Calculated properties

At the DFT (r2SCAN) level, the Mg-Ti pair (Mg_Si–Ti_Si) in 4H-SiC (4H, q = 0, C1 defect symmetry) (remark: the ground state's spin is unsure) shows an average distance between the defect Mg atom and 4 neighboring C atoms of 2.101 Å and a net integrated spin magnetization of 2 μ_B.